* Ni2CuSn [P3m1, #156]: DFT-PBEsol calculated E_g 0.0 eV
* LaPd2As2 [I4/mmm, #139], on the lattice of SrPd2As2: WC calculated E_g 0.0 eV; vs experiment: unstrained LaPd2As2 (ThCr2Si2 type, collapsed tetragonal, I4/mmm): band gap 0 eV (a metal, no gap)